Computed values

r2SCAN+SOC gives Ag3AsS2Te2 (C2, monoclinic) (remark: doubtful: it includes the strain energy of another functional's geometry) a formation enthalpy of -0.08 eV per atom.